crystal & symmetry & system & theory & remark & result \\
\hline
InSb & Cmcm & (010) biaxial strain, ε∥ = +3.6%, ε⊥ = 0 & PBEsol & - & density of states within about 0.4 eV of the Fermi level 0.425 states/eV per atom; energy relative to the unstrained cell 22.02 meV/atom; mean in-plane stress, positive in tension 2.921 GPa \\
NbNi4V3 & I4/mmm & - & SevenNet-0 (machine-learned potential) & - & shear modulus (Hill average) 43.19 GPa; Young's modulus (Hill average) 120.6 GPa; elastic constant C11 239.8 GPa; elastic constant C12 160.9 GPa; elastic constant C13 163.6 GPa; elastic constant C33 303.9 GPa \\
AlCuPtTi & F-43m & - & r2SCAN & - & density of states within about 0.2 eV of the Fermi level 0.373 states/eV per atom; mean Fermi velocity 2.710 10⁵ m/s \\
Ba4BiOP & I4mm & - & PBEsol & - & volume 34 Å³ per atom \\
TiMoS4 & R3m & - & HSE06+D3(BJ) & - & density of states within about 0.2 eV of the Fermi level 0.153 states/eV per atom \\
HgPb4S5 & I4 & - & r2SCAN & - & electron effective mass 0.22 electron masses \\
As2BGa & P3m1 & +1.2% biaxial strain parallel to (0001) & TM & doubtful: the cell isn't fully relaxed & energy relative to the unstrained cell 3.136 meV/atom; mean in-plane stress, positive in tension 2.118 GPa \\
Ge5Sn & Imm2 & +3% biaxial strain parallel to (010) & PBEsol & - & computed band gap 0.0 eV \\
In3SeS & P2/m & - & r²SCAN+SOC & - & formation energy -0.5 eV per atom \\
BaIrO6Si & P312 & - & vdW-DF-C09 & - & density of states within about 0.2 eV of the Fermi level 0.663 states/eV per atom; spin polarisation near the Fermi level 28.47 %; largest spin moment on one atom 0.600 μB \\
CdIrSr2 & Cm & - & vdW-DF3-opt2 & - & density of states within about 0.2 eV of the Fermi level 0.710 states/eV per atom; mean Fermi velocity 3.865 10⁵ m/s \\
TiNbWAg & Pmmm & - & PBEsol & - & lowest optical phonon at the zone centre (negative if imaginary) 101.2 cm⁻¹ \\
CuIr2Sc3 & P4/mmm & - & PET-OMAD-S (machine-learned potential) & - & shear modulus (Hill average) 61.77 GPa; Young's modulus (Hill average) 159.8 GPa; elastic constant C11 197.9 GPa; elastic constant C12 95.04 GPa; elastic constant C13 97.69 GPa; elastic constant C33 182.7 GPa \\
AgBiCu & C2/m & - & r2SCAN & - & density 9.680 g/cm³; mean distance to the nearest neighbour 2.656 Å; lattice constant a 7.618 Å; lattice constant b 4.411 Å; lattice constant c 8.161 Å; β of the conventional cell 107.9 ° \\
AlMgPt6 & Fm-3m & - & HISS & - & computed band gap 0.0 eV \\
KHBr2 & C2/c & - & r2SCAN & - & mean distance from the Br site to its first shell of neighbours 1.704 Å \\
Al3As5Ga2 & Imm2 & - & PET-MAD-S 1.6 (machine-learned potential) & - & volume 23 Å³ per atom \\
AsPPbZn & R3m & - & HSE06 & - & density of states within about 0.2 eV of the Fermi level 0.015 states/eV per atom \\
SrN6 & Fddd & at 5 GPa & optB88-vdW & - & computed smallest direct gap 3.841 eV \\
CaGaRh2Si & I4mm & pressurized to 15 GPa & OFR2 & - & density of states within about 0.2 eV of the Fermi level 0.400 states/eV per atom \\
Se4Sr5Te & I4/m & - & PBEsol & - & formation energy -2.0 eV per atom \\
Sr2PdAgP2 & P-6m2 & - & PBEsol & - & bulk modulus 73 GPa \\
Mo2NiSi2 & P4/mbm & - & WC & - & density of states within about 0.2 eV of the Fermi level 0.621 states/eV per atom \\
Au6BiIn3Sb2 & P1 & - & HSE06 & - & volume 22 Å³ per atom \\